According to r2SCAN+rVV10, a Cl atom (bonded to W, and to Ni of the surface) of intact adsorbed WCl6 on clean NiAl(110) surface (θ = 1.08 nm⁻²) (remark: partly dissociated, with a bond stretched by over 18%; may be in another magnetic state; at best metastable, as a reacted form is lower) has a Cl-W bond distance of 2.41 angstrom, an interatomic distance of the Cl-Ni bond (adsorbate to substrate) of 2.27 angstrom and a perpendicular height above the outermost heavy atom of the adsorbate-free substrate of 2.2 angstrom. According to PBEsol on HSE06 geometries, Al on Mg's site next to a vacancy of Mg in MgO [Fm-3m] (charge +1, spin 1, about C2v symmetry, nucleus: Al with 6 O at 1.91 to 2.05 Å, part of the defect, 3.58 Å from the atom with the most spin) has an e²qQ/h of ²⁷Al of -1.74 MHz and an integrated spin magnetization in the atom's Voronoi volume of -0.001 electrons. According to rev-vdW-DF2, the dissociation of adsorbed CCHCHCCHC to adsorbed CCHCHC and CHC on the Rh(111) surface with CO preadsorbed at a coverage of 4.0 nm⁻² (surface cell area 1.01 nm²) (remark: this method missed its lab check on clean surfaces' barriers) has an activation energy from the adsorbed reactant of 1.41 eV, a reverse activation energy relative to the separately adsorbed products of 1.11 eV and a change in apparent activation energy relative to the clean surface, both measured from the gas phase of 0.02 eV. At the PBEsol on r2SCAN+rVV10 geometries level, a polar Pca2_1 ZrO2(001) slab between the (110) faces of two iridium electrodes shorted together (8 cation planes thick, fcc Ir strained to fit the film, abrupt single-domain model, polarization counted from cubic fluorite, polarized from bottom to top, with one O moved from the film's outermost layer into the electrode at the bottom interface, one per 80 Å², neutral cell) (remark: the same calculation in r2SCAN+rVV10 missed its lab check) shows an O transfer energy from the film into the electrode of 4.42 eV.